Calculated properties

Within r²SCAN+rVV10, a sheet of WSSe (remark: doubtful) is found to have an electron affinity of 3.91 eV.

A sheet of In6TeSSe4 (uniaxial strain εyy = +1.6%, y in-plane and ⊥ shortest lattice vector) was studied in HSE06@PBE (remark: doubtful), where its electron affinity equals 4.17 eV.

Within PBE+D3(BJ), a sheet of ordered Bi2S1.5Te1.5 (in-plane strain: +2.4%, biaxial) is found to have an electron affinity of 5.21 eV.

Within GGA-PBEsol, a sheet of InS (-0.75% biaxial strain in its plane) is found to have an electron affinity of 4.41 eV.

Within HSE06@PBE, a sheet of MoSeTe (remark: doubtful) is found to have an electron affinity of 3.06 eV.

A sheet of PbZnSe2 (in-plane strain: +3%, biaxial) was studied in GGA-PBE (remark: doubtful), where its electron affinity equals 5.49 eV.

Within r²SCAN, a sheet of GeSb2SeTe3 (in-plane strain: +4%, biaxial) (remark: doubtful) is found to have an electron affinity of 4.49 eV.

A sheet of Pb2SSe (-1% uniaxial strain in its plane, at right angles to a shortest lattice vector) was studied in GGA-PBEsol (remark: doubtful), where its electron affinity equals 3.12 eV.

Within GGA-PBEsol, a sheet of Bi3SbTe6 (uniaxially strained by +2% along a shortest lattice vector) is found to have an electron affinity of 4.56 eV.

A sheet of GeSb2Se2Te2 (uniaxial strain εyy = -1%, y in-plane and ⊥ shortest lattice vector) was studied in rVV10 (remark: doubtful), where its electron affinity equals 4.14 eV.

A sheet of NbOBrI (in-plane strain: +0.75%, biaxial) was studied in LAK, where its electron affinity equals 4.62 eV.

A sheet of GeSe (+1.5% uniaxial strain along a shortest lattice vector) was studied in r²SCAN, where its electron affinity equals 3.39 eV.

Within r²SCAN, a sheet of BiSbSeTe2 (uniaxial strain εyy = +3.2%, y in-plane and ⊥ shortest lattice vector) (remark: doubtful) is found to have an electron affinity of 4.78 eV.

Within GGA-PBE, a sheet of MnTiCl6 (in-plane strain: +1.2%, biaxial) is found to have an electron affinity of 5.55 eV.

Within WC, a sheet of PbHgBr4 is found to have an electron affinity of 4.53 eV.

Within GGA-PBE, a sheet of ordered W0.5Mo0.5Se2 (lattice fixed to that of WMoS4) is found to have an electron affinity of 3.71 eV.